Calculated properties

bare W(110), tetrakis(tert-butoxo)hafnium adsorbed on a full inhibitor layer of pyridine (bound by pyridine → C5H4N* + ½ H2; 4.7 per nm²), 1.48 nm² cell by transition-state theory on optB88-vdW//r²SCAN+rVV10 (remark: not checked against measurements; with estimated vibrations) -> Arrhenius activation energy for molecular desorption (250 °C) 1.12 eV, lg(k_des/s⁻¹), molecular desorption, T = 150 °C 7.4, lg(k_des/s⁻¹), molecular desorption, T = 250 °C 10.0, lg(k_des/s⁻¹), molecular desorption, T = 350 °C 11.7
rock-salt MgO, Al(i), under the most favourable growth conditions for the dopant, Δμ_Al = 0 eV relative to the elemental phase by r²SCAN with HSE06 band edges (remark: a lower state may be missing; not checked against measurements) -> E_form at the VBM (q = +2) 0.41 eV, E_form at the VBM (q = +1) 5.23 eV
B-Ta2O5 (No. 15), Mg(i), μ_i = μ_i(pure element) for every species by HSE (remark: a lower state may be missing; not checked against measurements) -> defect formation enthalpy with the Fermi energy at midgap -4.52 eV, defect charge state q (E_F at midgap) 2 e, E_form at the VBM (q = +2) -9.28 eV
the reactant complex of the gas-phase protolysis BCl3 + H2O2 → BCl2OOH + HCl, singlet by r²SCAN-D4//ωB97X-D3(BJ) (remark: not checked against measurements) -> ΔH_298 with respect to the isolated reactants -32.1 kJ mol⁻¹
wurtzite AlN with Ge on 12.5% of the cation sites and compensating vacancies on 4.17% of the cation sites, stress-free, one quasi-random Al40Ge6N48 cell, lowest unconstrained path found for polarization reversal in 48 formula units by DFT-LDA (remark: not checked against measurements) -> ferroelectric switching energy barrier 84.0 meV per formula unit
Ru(0001) (clean surface), reaction MoCl5 → MoCl4* + Cl* at a full inhibitor layer of butanethiol (bound by BuSH → C4H9S* + ½ H2; 5.7 per nm²), 1.57 nm² surface unit cell, gas-phase pressure of 10 Pa by transition-state theory on optB88-vdW//r²SCAN+rVV10 (remark: not checked against measurements; each molecule is taken to wait as the bound ion; from a constrained structure, not a true saddle; its electronic state is in doubt; the adsorbed precursor is ionized, so this holds only at about one per cell; the inhibitors move aside, over an unknown barrier; the top may be a constrained point on the way into the layer; with estimated vibrations) -> lg(r_net / s⁻¹) per site, competing pathways excluded, T = 250 °C -13.6, lg(r_net / s⁻¹) per site, competing pathways excluded, T = 400 °C -10.1, lg(r_net / s⁻¹) per site, competing pathways excluded, T = 550 °C -8.4
ZrSiO4 in non-crystalline form, reaction Si-O + H2O → Si-OH + H-O of one molecule with one Si-O bond, for one 1.64 Å Si–O bond chosen for a low-energy transition state, attacked Si bonded to 4 O, leaving O bonded to 1 Si and 2 Zr at 100° and 137° to that bond by PBE0-D3(BJ) on r²SCAN+rVV10 geometries (remark: not checked against measurements; a learned potential made the glass; other bonds change too; the search is unsure in glasses with a metal) -> ΔE(free molecule + empty glass → pre-reaction complex) -1.08 eV
the gas-phase protolysis SiH3N(CH3)2 + HI → SiH2IN(CH3)2 + H2 by transition-state theory with Eckart tunneling on ωB97M-V//ωB97X-D3(BJ) (remark: this method missed its lab check on rates) -> log₁₀[k_∞(100 °C)/(cm³ molec⁻¹ s⁻¹)] -29.0, log₁₀[k_∞(200 °C)/(cm³ molec⁻¹ s⁻¹)] -25.7, log₁₀[k_∞(300 °C)/(cm³ molec⁻¹ s⁻¹)] -23.5, log₁₀[k_∞(400 °C)/(cm³ molec⁻¹ s⁻¹)] -22.0